Compound, Space group, Case, Theory, Work function [eV]
tantalum niobium carbide TaNbC, -, "thin film exposing the (112̄0) face, thickness ~9 Å, Hf replacing the outermost Ta atoms", GGA-PBEsol, 3.31
CoAgAl4, R-3m, "(11-20) surface, 8.3 Å film", r²SCAN, 4.47